## ScIn2AlN4 in #82
AM05 results
remark: doubtful: it includes the strain energy of another functional's geometry
formation energy per atom: -0.83 eV atom⁻¹

## B4P3Sb in #156
rMS-RPBEl results
V/N: 13.4 Å^3/atom

## Nb2Ga in I4/mmm
HSE results
V/N: 17.0 Å^3/atom

## PtN2O2 in #166
rev-vdW-DF2 results
electron band mass: 3.11 mₑ

## KRb3I4Br2Cl2 in P1
r²SCAN results
remark: doubtful
direction-averaged hole mass m_h (harmonic mean): 2.294 mₑ

## K3Mg2BiO6 in #12
HSE results
V/N: 13.6 Å^3/atom

## Co3IrSb4TeSe3 in #146
GGA-PBEsol results
formation energy per atom: -0.36 eV atom⁻¹

## Al4AsSbBi2 in #10
TM results
remark: doubtful
electronic DOS in a window of about ±0.2 eV centered on the Fermi energy: 0.498 states/eV per atom

## V2GeSn in Pmm2
r²SCAN results
softest optical mode frequency at q = 0 (negative if unstable): -139.8 cm^-1

## Ba2TlTaO6 in #225
r²SCAN results
mass density: 8.378 g cm⁻³
⟨d_NN⟩: 2.208 Å
cell length a: 8.431 Å
avg. distance from Ba to its 12 NNs: 2.983 Å
measured: a = 8.42 Å (ordered perovskite)

## MgCd3Rh4Ge2 in #8
r²SCAN results
V/N: 17.4 Å^3/atom

## BNbO4 in #216, under biaxial strain of +2% in the (001) plane
LDA results
calculated band-gap energy: 4.16 eV